Compound, Symmetry, System, Method, Calculated band gap [eV]
orthorhombic PtSi2Ti, "Pmn2_1, no. 31", (001) plane strained biaxially by -0.75%, PBEsol, 0.00